When Ba4Sr6PdPt [C2/m] is calculated with r2SCAN+SOC (remark: doubtful: it includes the strain energy of another functional's geometry), the mixing energy relative to Ba2Sr3Pd and Ba2Sr3Pt in the Immm structure is -1.164 meV atom⁻¹.